DFT results

## Ti4Fe4Co15Au (space group R3m)
GGA-PBEsol results
remark: doubtful
density of states within about 0.4 eV of the Fermi energy: 1.212 states/eV per atom
near-E_F spin polarization: -57.35 %
largest atomic spin magnetic moment: 2.797 μB

## Ti6Ga2C (space group P-62m), neutral C-on-Ga antisite defect (C_Ga), 27-atom cell
GGA-PBEsol results
density of states within about 0.4 eV of the Fermi energy: 0.947 states/eV per atom